Computed values

Crystal & Theory & Remark & n-type Schottky barrier [eV] & p-type Schottky barrier [eV] \\
\hline
YPt$_{3}$/InGaP$_{2}$(001) metal-semiconductor junction & r²SCAN with HSE06 band edges & this method failed its lab check & 0.83 & 0.90 \\
FePt(001) (P4/mmm)/LaCuOS(001) (P4/nmm) contact & r²SCAN+rVV10 with HSE06 band edges & this method failed a lab check: a barrier's change between two metals on one substrate & 1.60 & 1.26 \\